At the r2SCAN+rVV10 level, a short-circuited capacitor of tetragonal P4mm KNbO3(001) with Ru-terminated RuAl(001) electrodes (17 cation planes thick, ending in KO, CsCl-type RuAl strained to fit the film, abrupt single-domain model, at the interface that the polarization points toward) (remark: not checked against measurements; the electrode is strained by up to 5.8%) shows a height of the first electrode layer above the film's outermost cations of 2.49 Å, a first-layer buckling of the electrode of 0.34 Å, a σ_Bader (electrode half next to the interface) of 0.98 e/nm², an average Bader charge of the film's outermost O atoms of -1.15 e and a maximum height of the film's O atoms above its outermost cation plane of 0.21 Å.
According to CCSD(T)//PBE0-D3(BJ), the gas-phase reaction Ge(nPr)4 → GeH(nPr)3 + propene (remark: not checked against measurements) has a single-step barrier height in enthalpy at 298 K of 363.8 kJ mol⁻¹.